Calculations on a surface O atom (bonded to H and Zn, and to Hf of the adsorbate; accepting an H bond from O; 0.1 Å above the adsorbate-free surface's top heavy atom) beside the adsorbed product of the step O-H* + Hf(NEtMe)4 → O-Hf(NEtMe)3* + HNEtMe on wurtzite ZnO(101̄0) hydroxylated to 3.0 terminal and 3.0 bridging OH plus 3.0 adsorbed H₂O per nm² (adsorbed at a surface density of 0.75 × 10¹⁴ per cm²) with r2SCAN+rVV10 (remark: the product may have lower forms) yield a bond length O-H of 0.97 Å, a bond length O-Zn of 1.96 Å, a bond length O-Hf (to the adsorbate) of 2.21 Å and a hydrogen-bond length from H to its acceptor (accepted from O) of 2.03 Å. Calculations on a surface O atom (bonded to H and Si, and to Nb of the adsorbate; level with the adsorbate-free surface's top heavy atom) beside the adsorbed product of the step O-H* + O-NbF4* → (O)2NbF3* + HF (earlier: NbF5 monomer binds at O-H and loses F as HF) on amorphous SiO₂ with 4.1 OH groups/nm² (adsorbed at a surface density of 0.69 × 10¹⁴ per cm²) with r2SCAN+rVV10 (remark: one small patch, and a learned potential made the glass; the surface is metastable, as it has a lower form; the product may have lower forms) yield a bond length O-H of 0.96 Å, a bond length O-Si of 1.67 Å and a bond length O-Nb (to the adsorbate) of 2.36 Å.